Calculated properties

MS-B86bl predicts that Mn₂SrSb₂ (P3̄m1, No. 164) (remark: not the ground state; doubtful: it relaxed to a cell whose proportions differ from the given one's by over 8%) has a net magnetic moment μ of 2.0 Bohr magnetons per atom.
HSE06 hybrid DFT predicts that V₃Ba₂O₉ (P2₁, No. 4) (+2.25% uniaxial strain along [001], other dimensions held) has a net magnetic moment μ of 0.1 Bohr magnetons per atom.